First-principles data

With DFT-HSE06, we obtain for substitutional iridium on the platinum site (Ir$_{Pt}$) in Ga$_{4}$PtRu$_{2}$ (space group I4/mmm) (1 out of 4) (remark: doubtful: it includes the strain energy of another functional's geometry) a substitutional energy of -0.1 eV.
With DFT-PBEsol, we obtain for substitutional selenium on the antimony site (Se$_{Sb}$) (next to 4 In and 2 Sb) in ordered In$_{0.4}$Ga$_{0.6}$Sb (space group F222) (1 out of 15) a substitutional energy of -0.6 eV.
With DFT-r2SCAN, we obtain for substitutional platinum on the indium site (Pt$_{In}$) in thortveitite-type In$_{2}$Si$_{2}$O$_{7}$ (1 out of 6) a substitutional energy of 5.2 eV.
With DFT-PBEsol, we obtain for substitutional nickel on the gold site (Ni$_{Au}$) (site 1 of 2) in InAu$_{4}$Sb (space group P2/c) (1 out of 16) a substitutional energy of 0.2 eV.
With DFT-HSE06, we obtain for substitutional hafnium on the tantalum site (Hf$_{Ta}$) in In$_{2}$NbTa$_{2}$Se$_{6}$ (space group C2) (1 out of 6) (remark: doubtful: the cells may differ in a second way, such as a distortion that only some of them made, so their differences needn't come from the stated change) a substitutional energy of -0.9 eV.
With DFT-r2SCAN, we obtain for substitutional hafnium on the titanium site (Hf$_{Ti}$) in MoTi$_{2}$ (space group I4/mmm) (1 out of 18) a substitutional energy of 0.1 eV.
Calculations on Se substituting for Bi in Ca4Bi2O (space group I4/mmm) (1 in 10) with r²SCAN+SOC (remark: doubtful) yield a substitutional energy of -0.8 eV.
Calculations on Hf substituting for Mo in V2MoCr (space group Fm-3m) (1 in 8) with DFT-PBEsol yield a substitutional energy of 1.2 eV.
Calculations on substitutional aluminum on the magnesium site (Al$_{Mg}$) in Zn$_{4}$YMg (space group P6/mmm) (1 out of 6) with vdW-DF (remark: doubtful: it includes the strain energy of another functional's geometry) yield a substitutional energy of 0.1 eV.
Calculations on substitutional cadmium on the indium site (Cd$_{In}$) (site 1 of 2) in In$_{3}$Pd$_{12}$Pt (space group P4/mmm) (1 out of 6) with mBEEF yield a substitutional energy of 0.9 eV.
With PET-OMAD-S (machine-learned potential), we obtain for substitutional carbon on the nitrogen site (C$_{N}$) (site 2 of 5) in ordered Zr$_{0.375}$Ti$_{0.625}$N (space group F222) (1 out of 16) a substitutional energy of 1.7 eV.
With DFT-HSE06, we obtain for substitutional indium on the cadmium site (In$_{Cd}$) (site 3 of 4) in ordered CdSe$_{0.5}$Te$_{0.5}$ (space group Cm) (1 out of 16) a substitutional energy of 1.0 eV.
Calculations on K substituting for Sr in SrCa7 (space group Fm-3m) (1 in 4) with DFT-HSE06 yield a substitutional energy of 0.6 eV.
Calculations on substitutional silver on the zinc site (Ag$_{Zn}$) (next to 3 In and 6 Sc) in InZnSc (space group P31m) (1 out of 9) with DFT (LDA) (remark: doubtful: it includes the strain energy of another functional's geometry) yield a substitutional energy of 0.0 eV.
Calculations on Al substituting for Sb in Pd6Ge2Sb (space group P31m) (1 in 6) with r²SCAN+rVV10 (remark: doubtful) yield a substitutional energy of -1.4 eV.
Calculations on substitutional germanium on the antimony site (Ge$_{Sb}$) (site 2 of 2) in In$_{4}$Sb$_{3}$Se (space group I$\bar{4}$2m) (1 out of 12) with PET-OMat-S (machine-learned potential) yield a substitutional energy of -0.3 eV.
Calculations on substitutional phosphorus on the nitrogen site (P$_{N}$) in AuHf$_{3}$N (space group R$\bar{3}$m) (1 out of 7) with DFT (LDA) (remark: doubtful: it includes the strain energy of another functional's geometry) yield a substitutional energy of 5.3 eV.
With DFT-PBEsol, we obtain for substitutional zinc on the copper site (Zn$_{Cu}$) in GaCu$_{2}$La$_{2}$ (space group C2/m) (1 out of 14) a substitutional energy of -0.1 eV.
With N12, we obtain for Re substituting for Si in Nb5Si3 (space group P63/mcm) (1 in 12) (remark: doubtful: it includes the strain energy of another functional's geometry) a substitutional energy of 2.6 eV.
With PET-OMat-S+D3(BJ) (machine-learned potential), we obtain for As substituting for Zn in Cu2ZnGeTe4 (space group I-42m) (1 in 4) a substitutional energy of 1.9 eV.
With SCAN+rVV10, we obtain for substitutional cobalt on the palladium site (Co$_{Pd}$) in ZnPd$_{2}$Y$_{3}$ (space group P4/mmm) (1 out of 8) (remark: doubtful: it includes the strain energy of another functional's geometry) a substitutional energy of 2.0 eV.
With N12, we obtain for substitutional oxygen on the nitrogen site (O$_{N}$) in Ti$_{6}$N (space group P$\bar{3}$1m) (1 out of 4) (remark: doubtful: it includes the strain energy of another functional's geometry) a substitutional energy of -2.0 eV.
Calculations on substitutional lithium on the magnesium site (Li$_{Mg}$) (site 5 of 5) in CoMg$_{15}$ (space group P$\bar{6}$m2) (1 out of 45) with DFT-PBEsol yield a substitutional energy of -0.1 eV.
Calculations on substitutional sulfur on the oxygen site (S$_{O}$) in Zr$_{4}$O (space group Pm$\bar{3}$m) (1 out of 7) with DFT-r2SCAN yield a substitutional energy of 2.8 eV.